DFT results

At the r2SCAN level, NbPd6In (space group #123) shows a formation energy of -0.5 eV/atom.

At the r2SCAN+rVV10 level, Nb2PtSe4S2 (space group #12) shows a formation energy of -0.9 eV/atom.

At the r2SCAN level, Y2Ni2Ir2P3 (space group I-4m2) shows a formation energy of -1.1 eV/atom.

According to r2SCAN+rVV10, C7H7Br (space group P21) has a formation energy of 0.0 eV/atom.

At the r2SCAN level, Y5Zn2Te (space group #140) shows a formation energy of -0.6 eV/atom.

At the r2SCAN level, CeMgSn2 (space group #121) shows a formation energy of -0.6 eV/atom.

At the r2SCAN level, NiPdTe3 (space group #36) shows a formation energy of -0.2 eV/atom.

At the r2SCAN level, CuAl2O4 (space group Cm) shows a formation energy of -2.5 eV/atom. As measured, CuAl2O4 (Fd-3m) has a formation enthalpy of -1823 kJ/mol (298 K).

According to r2SCAN+rVV10, PaS3 (space group #11) has a formation energy of -1.6 eV/atom.

At the r2SCAN+rVV10 level, GaUBr6 (space group #12) shows a formation energy of -1.2 eV/atom.

According to r2SCAN+rVV10, C6H4N2S2 (space group P212121) has a formation energy of 0.1 eV/atom.

At the r2SCAN level, W3Co20B6 (space group #225) shows a formation energy of -0.1 eV/atom.

At the r2SCAN+rVV10 level, Ca3Th2HfAs6 (space group #12) shows a formation energy of -1.5 eV/atom.

At the r2SCAN level, SrZn2P2 (space group #164) shows a formation energy of -0.8 eV/atom.

According to r2SCAN, Fe2CoAuN (space group #123) has a formation energy of -0.1 eV/atom.

At the r2SCAN+rVV10 level, C8H14INO2Si (space group P21) shows a formation energy of -0.3 eV/atom.

At the r2SCAN level, CdCrPa2O8 (space group I-4) shows a formation energy of -3.0 eV/atom.

At the r2SCAN level, ZrNiGa5 (space group #123) shows a formation energy of -0.4 eV/atom.

At the r2SCAN level, V12Rh3Ga (space group #47) shows a formation energy of -0.3 eV/atom.

At the r2SCAN level, Sr2NiZnGa2 (space group #72) shows a formation energy of -0.4 eV/atom.

At the r2SCAN+rVV10 level, Ag2PbSnCl6 (space group #146) shows a formation energy of -1.0 eV/atom.

According to r2SCAN+rVV10, C15H11Cl2N3O2S (space group #2) has a formation energy of -0.1 eV/atom.

According to r2SCAN, La2Mg2In (space group #12) has a formation energy of -0.3 eV/atom.

At the r2SCAN level, Nd2W3O12 (space group #15) shows a formation energy of -2.8 eV/atom. Experimentally, it has a formation enthalpy of -4580.6 kJ/mol, or -2.7926 eV/atom.

According to r2SCAN+rVV10, Na3PmCl6 (space group #146) has a formation energy of -2.4 eV/atom.

At the r2SCAN level, Mg2ZrCo9 (space group R-3m) shows a formation energy of 0.0 eV/atom.

At the r2SCAN+U level, KTi4Cl11 (space group #1) shows a formation energy of -1.9 eV/atom.

According to r2SCAN, MgRh3B (space group P63/mmc) has a formation energy of -0.4 eV/atom.

According to r2SCAN, K3TaO4 (space group I-42m) has a formation energy of -2.4 eV/atom.

According to r2SCAN, Tl2Se2O5 (space group #1) has a formation energy of -0.9 eV/atom.

At the r2SCAN level, V6W5Mn (space group #71) shows a formation energy of -0.1 eV/atom.

According to r2SCAN, Nb6WFe (space group #139) has a formation energy of 0.0 eV/atom.